Calculated properties

PBE+D3(BJ) run on monoclinic Mo1 Re1 Te8 W2 (space group No. 6), uniaxially strained by -0.8% along [100] finished: DOS within ~0.4 eV of E_F = 0.359 states/eV per atom, total energy per atom referenced to zero strain = 0.741 meV atom⁻¹, uniaxial stress (tension positive) = -1.128 GPa
DFT-PBE run on tetragonal Hg1 In1 S1 (space group No. 123) (remark: doubtful) finished: DOS within ~0.4 eV of E_F = 0.436 states/eV per atom
DFT-PBEsol run on orthorhombic Mo1 Si8 Ta2 Zr1 (space group No. 21) finished: DOS within ~0.4 eV of E_F = 0.370 states/eV per atom
DFT-PBEsol run on tetragonal C3 Hf4 N4 Zr3 (space group No. 107) finished: DOS within ~0.4 eV of E_F = 0.239 states/eV per atom
LAK run on WMo2N3 (space group P-3m1), +0.8% biaxial strain in the (0001) plane finished: DOS within ~0.4 eV of E_F = 0.446 states/eV per atom
DFT-PBE run on hexagonal Cu1 Hf5 Sn3 (space group No. 193) finished: DOS within ~0.4 eV of E_F = 0.696 states/eV per atom
optB86b-vdW run on orthorhombic Si8 Ti3 Zr1 (space group No. 38) finished: DOS within ~0.4 eV of E_F = 0.294 states/eV per atom
DFT-r2SCAN run on ZrMo2ReS8 (space group P3m1) (remark: doubtful) finished: DOS within ~0.4 eV of E_F = 0.265 states/eV per atom
DFT-r2SCAN run on Al2NCl (space group P3m1), at 2 GPa (remark: doubtful) finished: DOS within ~0.4 eV of E_F = 0.132 states/eV per atom
DFT-PBE run on monoclinic Al4 As1 Ga4 N7 (space group No. 6), uniaxially strained by -1.6% along [100] finished: DOS within ~0.4 eV of E_F = 0.051 states/eV per atom, total energy per atom referenced to zero strain = 2.344 meV atom⁻¹, uniaxial stress (tension positive) = -3.564 GPa
DFT-PBEsol run on KLaCrO4 (space group Cmcm), Amm2 order with 78% unlike pairs finished: DOS within ~0.4 eV of E_F = 0.343 states/eV per atom, electron spin polarization in an energy window around E_F = 91.47 %, maximum spin magnetic moment on a single atom = 1.784 Bohr magnetons
LDA (VWN) run on hexagonal Al1 C2 Nb3 (space group No. 194) finished: DOS within ~0.4 eV of E_F = 0.288 states/eV per atom